Relaxed structures from a DFT study of these cases:
- atomic S on the Ta(110) surface; 1.6 S atoms/nm²
- subsurface interstitial S under the Ta(110) surface; 1.6 S atoms/nm²
- inward diffusion of S at the Ta(110) surface; 1.6 S atoms/nm²
- outward diffusion of S at the Ta(110) surface; 1.6 S atoms/nm²
- the transition state for diffusion of S into the Ta(110) surface; 1.6 S atoms/nm²

They can include metastable forms, forms that only their symmetry keeps from distorting, and reference structures, such as a clean host or a free molecule. Many lattices were held, and may come from another functional. Learned potentials proposed many of the starting structures, and made any amorphous part.

A slab (1 S and 48 Ta atoms), relaxed in rev-vdW-DF2 with the first 16 atoms held:
49
Lattice="8.0841 0 0 -2.6947 7.6218 0 0 0 25.2" pbc="T T F"
Ta 4.042 0 5.5
Ta 6.737 0.953 5.5
Ta 1.347 1.906 5.5
Ta 4.042 2.858 5.5
Ta -1.347 3.811 5.5
Ta 1.347 4.764 5.5
Ta 4.042 5.716 5.5
Ta -1.347 6.669 5.5
Ta 0 0 7.834
Ta 2.695 0.953 7.834
Ta 5.389 1.906 7.834
Ta 0 2.858 7.834
Ta 2.695 3.811 7.834
Ta 5.389 4.764 7.834
Ta 0 5.716 7.834
Ta 2.695 6.669 7.834
Ta 6.712 0.918 10.143
Ta 1.391 1.878 10.088
Ta 6.696 3.843 10.088
Ta 4.049 2.855 10.159
Ta 1.346 4.762 10.158
Ta 4.032 5.704 10.202
Ta -1.353 6.675 10.159
Ta 1.339 7.609 10.203
Ta -0.202 2.573 12.175
Ta 2.788 3.86 12.532
Ta 0.014 5.821 12.532
Ta 2.693 1.001 12.567
Ta 5.307 1.899 12.569
Ta 5.435 4.778 12.567
Ta 2.724 6.711 12.61
Ta 5.411 7.542 12.569
S 0.733 3.896 13.732
Ta 4.111 0.194 14.996
Ta 6.805 1.05 14.95
Ta 1.423 1.982 15.019
Ta 4.094 2.976 14.997
Ta -1.301 3.908 15.019
Ta 4.201 5.846 14.996
Ta -1.254 6.758 14.997
Ta 1.608 5.133 15.406
Ta 0.1 0.147 17.231
Ta 5.495 2.05 17.231
Ta 2.799 1.082 17.291
Ta 0.101 3.001 17.276
Ta 5.476 4.906 17.292
Ta 2.82 6.848 17.309
Ta 2.863 3.856 17.396
Ta -0.014 5.891 17.396

A slab (1 S and 48 Ta atoms), relaxed in rev-vdW-DF2 with the first 16 atoms held:
49
Lattice="8.0841 0 0 -2.6947 7.6218 0 0 0 25.2" pbc="T T F"
Ta 4.042 0 5.5
Ta 6.737 0.953 5.5
Ta 1.347 1.906 5.5
Ta 4.042 2.858 5.5
Ta -1.347 3.811 5.5
Ta 1.347 4.764 5.5
Ta 4.042 5.716 5.5
Ta -1.347 6.669 5.5
Ta 0 0 7.834
Ta 2.695 0.953 7.834
Ta 5.389 1.906 7.834
Ta 0 2.858 7.834
Ta 2.695 3.811 7.834
Ta 5.389 4.764 7.834
Ta 0 5.716 7.834
Ta 2.695 6.669 7.834
Ta 1.355 1.901 10.131
Ta 6.729 3.817 10.131
Ta 4.027 5.728 10.148
Ta 1.363 7.611 10.148
Ta 6.75 0.971 10.162
Ta 4.042 2.859 10.162
Ta 1.335 4.747 10.161
Ta -1.347 6.67 10.162
Ta 2.768 0.902 12.446
Ta 0 2.858 12.434
Ta 5.317 4.816 12.446
Ta 0.01 0.014 12.508
Ta 5.399 1.92 12.508
Ta 2.686 3.799 12.508
Ta -0.009 5.704 12.508
Ta 2.696 6.671 12.528
S 0.001 2.859 14.838
Ta 6.724 0.935 14.909
Ta 1.804 1.585 14.923
Ta 4.043 2.86 14.918
Ta 6.282 4.135 14.923
Ta 1.361 4.784 14.91
Ta 3.978 5.764 14.913
Ta -1.347 6.671 14.917
Ta 1.413 7.578 14.913
Ta 0.012 0.032 17.214
Ta 5.415 1.928 17.214
Ta 0.001 2.859 17.233
Ta 2.67 3.791 17.215
Ta -0.011 5.687 17.214
Ta 2.695 6.671 17.233
Ta 2.831 0.859 17.329
Ta 5.254 4.861 17.329

A slab (1 S and 48 Ta atoms), relaxed in rev-vdW-DF2 with the first 16 atoms held:
49
Lattice="8.0841 0 0 -2.6947 7.6218 0 0 0 25.2" pbc="T T F"
Ta 4.042 0 5.5
Ta 6.737 0.953 5.5
Ta 1.347 1.906 5.5
Ta 4.042 2.858 5.5
Ta -1.347 3.811 5.5
Ta 1.347 4.764 5.5
Ta 4.042 5.716 5.5
Ta -1.347 6.669 5.5
Ta 0 0 7.834
Ta 2.695 0.953 7.834
Ta 5.389 1.906 7.834
Ta 0 2.858 7.834
Ta 2.695 3.811 7.834
Ta 5.389 4.764 7.834
Ta 0 5.716 7.834
Ta 2.695 6.669 7.834
Ta 6.735 0.954 10.144
Ta 1.35 4.763 10.145
Ta 1.347 1.903 10.153
Ta 4.042 2.858 10.152
Ta -1.347 3.814 10.152
Ta 4.044 5.718 10.152
Ta -1.347 6.669 10.15
Ta 1.346 7.62 10.153
Ta 2.703 0.963 12.502
Ta 5.393 1.903 12.497
Ta -0.001 2.859 12.513
Ta 2.692 3.812 12.497
Ta 5.381 4.752 12.5
Ta -0.01 5.724 12.496
Ta 2.695 6.668 12.512
Ta -2.685 7.615 12.497
Ta 4.034 0.003 14.838
Ta 6.763 0.93 14.809
Ta 1.356 1.895 14.838
Ta 4.04 2.857 14.848
Ta 6.729 3.812 14.836
Ta 1.319 4.78 14.809
Ta 4.047 5.71 14.834
Ta -1.35 6.664 14.858
Ta -0.005 2.851 17.036
Ta 2.693 6.663 17.035
Ta 2.716 0.973 17.125
Ta 5.474 1.834 17.095
Ta 2.598 3.867 17.094
Ta 5.373 4.737 17.121
Ta -0.027 5.728 17.108
Ta -2.668 7.595 17.106
S 4.057 2.882 18.764

A slab (1 S and 48 Ta atoms), relaxed in rev-vdW-DF2 with the first 16 atoms held:
49
Lattice="8.0841 0 0 -2.6947 7.6218 0 0 0 25.2" pbc="T T F"
Ta 4.042 0 5.5
Ta 6.737 0.953 5.5
Ta 1.347 1.906 5.5
Ta 4.042 2.858 5.5
Ta -1.347 3.811 5.5
Ta 1.347 4.764 5.5
Ta 4.042 5.716 5.5
Ta -1.347 6.669 5.5
Ta 0 0 7.834
Ta 2.695 0.953 7.834
Ta 5.389 1.906 7.834
Ta 0 2.858 7.834
Ta 2.695 3.811 7.834
Ta 5.389 4.764 7.834
Ta 0 5.716 7.834
Ta 2.695 6.669 7.834
Ta 6.733 3.81 10.144
Ta 1.349 4.765 10.149
Ta -1.348 6.665 10.145
Ta 4.043 0.004 10.16
Ta 6.729 0.948 10.158
Ta 1.347 1.903 10.15
Ta 4.042 2.866 10.166
Ta 4.038 5.72 10.158
Ta 8.067 0.014 12.474
Ta 2.707 0.94 12.505
Ta 5.372 1.898 12.524
Ta -0.028 2.856 12.463
Ta 2.691 3.813 12.495
Ta 5.396 4.754 12.498
Ta 0.031 5.718 12.474
Ta 2.691 6.694 12.543
Ta 1.322 1.897 14.736
Ta -1.339 6.571 14.704
Ta 4.046 2.912 14.829
Ta 1.394 4.791 14.798
Ta 4.079 5.743 14.844
Ta 6.743 0.944 14.889
Ta 6.752 3.756 14.872
Ta 3.994 0.025 14.984
S 2.665 1.654 16.779
Ta -2.129 7.614 17.029
Ta 0.01 2.745 17.097
Ta 0.112 5.539 17.073
Ta 5.304 1.961 17.155
Ta 2.742 4.034 17.151
Ta 5.418 4.806 17.158
Ta 2.986 6.781 17.164
Ta 3.455 0.107 18.364

A slab (1 S and 48 Ta atoms), relaxed in rev-vdW-DF2 with the first 16 atoms held:
49
Lattice="8.0841 0 0 -2.6947 7.6218 0 0 0 25.2" pbc="T T F"
Ta 4.042 0 5.5
Ta 6.737 0.953 5.5
Ta 1.347 1.906 5.5
Ta 4.042 2.858 5.5
Ta -1.347 3.811 5.5
Ta 1.347 4.764 5.5
Ta 4.042 5.716 5.5
Ta -1.347 6.669 5.5
Ta 0 0 7.834
Ta 2.695 0.953 7.834
Ta 5.389 1.906 7.834
Ta 0 2.858 7.834
Ta 2.695 3.811 7.834
Ta 5.389 4.764 7.834
Ta 0 5.716 7.834
Ta 2.695 6.669 7.834
Ta 4.045 2.863 10.142
Ta -1.34 3.81 10.148
Ta 4.039 5.724 10.148
Ta 4.034 0.005 10.165
Ta 6.74 0.951 10.155
Ta 1.354 1.9 10.165
Ta 1.345 4.766 10.155
Ta -1.35 6.665 10.16
Ta 2.689 0.945 12.535
Ta 5.396 1.908 12.473
Ta 0.005 2.85 12.487
Ta 2.694 3.818 12.473
Ta 5.398 4.776 12.491
Ta -0.005 5.711 12.512
Ta 2.684 6.671 12.487
Ta 5.385 7.616 12.512
Ta 4.125 2.976 14.709
Ta 6.7 0.969 14.792
Ta -1.299 3.793 14.834
Ta 1.374 4.736 14.792
Ta 4.009 5.757 14.834
Ta 1.357 1.856 14.874
Ta -1.387 6.614 14.878
Ta 1.296 7.616 14.874
S 3.231 1.715 16.562
Ta 5.54 2.044 17.145
Ta 2.775 4.001 17.145
Ta 0.091 5.403 17.111
Ta 5.063 7.604 17.111
Ta 0.09 2.726 17.169
Ta 5.441 4.836 17.169
Ta 2.539 6.712 17.17
Ta 2.139 0.167 17.841
